r²SCAN+rVV10 with HSE06 band edges gives Pm-3m KMgF3(110) on Fm-3m CeO2(110) a valence-band edge of KMgF₃ above that of CeO₂ of -2.75 eV and a conduction-band edge of KMgF₃ above that of CeO₂ of 3.57 eV.
HSE06 + spin-orbit coupling predicts that the ZnCdSe (68.75% Zn)/Zn₀.₂₅Mg₀.₇₅S₀.₃₇₅Se₀.₆₂₅ heterojunction grown on Zn₀.₇₅Cd₀.₂₅Se(001) has a conduction-band edge of Zn₀.₂₅Mg₀.₇₅S₀.₃₇₅Se₀.₆₂₅ above that of Zn₀.₆₈₇₅Cd₀.₃₁₂₅Se of 0.620 eV, a valence-band edge of Zn₀.₆₈₇₅Cd₀.₃₁₂₅Se above that of Zn₀.₂₅Mg₀.₇₅S₀.₃₇₅Se₀.₆₂₅ of 0.834 eV, a calculated energy gap of Zn₀.₆₈₇₅Cd₀.₃₁₂₅Se of 1.91 eV and a calculated energy gap of Zn₀.₂₅Mg₀.₇₅S₀.₃₇₅Se₀.₆₂₅ of 3.36 eV.
r²SCAN+rVV10 predicts that In (101) (I4/mmm)/Ag₂BaS₂ (0001) (P3̄m1) (remark: this method failed a lab check: work of separation) has a work of separation of 0.943 J/m².
r²SCAN+rVV10 with HSE06 band edges predicts that 1L SnO supported on TiS₂ (remark: this method failed a lab check: a barrier's change between two contacts, against spectra) has an n-type Schottky barrier of 3.22 eV and a p-type Schottky barrier of 0.768 eV.